Computed values

[DFT (r2SCAN)] half-Heusler TiCoSb(111), top layer Sb, then Co, from the bulk band edges: electron affinity (EA) = 3.84 eV
[hybrid DFT (HSE06)] Cu4Ga3AlSe8(112) in P1, no. 1, top layer Cu2GaAlSe4, then Cu2Ga2Se4, from the bulk band edges: electron affinity (EA) = 4.18 eV
[r2SCAN+rVV10] MgTe in F-43m, (210) surface, ending in half a plane of Mg over Te, from the bulk band edges: electron affinity (EA) = 3.89 eV
[DFT (r2SCAN)] SrBi2O6(10-11) in P-31m, no. 162, top layer O, then O and Bi, from the bulk band edges: electron affinity (EA) = 5.86 eV
[hybrid DFT (HSE06)] Cu3Cr4(PO4)6(001) in P-1, no. 2, top layer half a layer of O, then Cr, from the bulk band edges: electron affinity (EA) = 4.26 eV
[DFT (r2SCAN)] half-Heusler ScPtSb(100), top layer ScSb, then Pt, from the bulk band edges: electron affinity (EA) = 2.99 eV
[hybrid DFT (HSE06)] α-MgH2(100), top layer H, then Mg, from the bulk band edges: electron affinity (EA) = 2.48 eV
[DFT (r2SCAN)] andalusite-type Al2GeO5(121), top layer Al (out of AlO), then 2 O (out of Al2Ge2O7), Al, O, Al2Ge2O5 (out of Al2Ge2O7), O (out of AlO) and O, from the bulk band edges: electron affinity (EA) = 3.07 eV
[hybrid DFT (HSE06)] PrPS4 in I41/acd, (213) surface, ending in S (out of PS) over 2 S (out of Pr2S2), S (out of 3 S), 2 S (out of 3 S), 2 Pr (out of Pr2S2), P (out of PS) and P3S3, from the bulk band edges (remark: 4f levels left out): electron affinity (EA) = 3.82 eV
[DFT (r2SCAN)] AgMgAlF6(10-10) in P-31c, no. 163, top layer half a layer of Ag, then 2 F, from the bulk band edges: electron affinity (EA) = 2.38 eV
[hybrid DFT (HSE06)] orthorhombic CrVO4 in Cmcm, (010) surface, ending in half a plane of Cr over 2 O, from the bulk band edges: electron affinity (EA) = 5.22 eV
[hybrid DFT (HSE06)] Cd4TeSe3(210) in P-43m, no. 215, top layer Se (out of TeSe), then Cd, half a layer of Se and Cd, from the bulk band edges: electron affinity (EA) = 5.27 eV